First-principles data

compound & case & functional & remark & quadrupole coupling C_Q of ¹⁷O [MHz] \\
\hline
low-density a-InGaZnO$_4$ model with ρ = 4.75 g·cm⁻³ & O atom (bonded to 3 In and 1 Zn at 2.07 to 2.27 Å), defect-free, quenched sample 1 & LAK on r²SCAN geometries & such values missed their lab check; a learned potential made the glass; the sign means little, as η is near 1 & -2.91 \\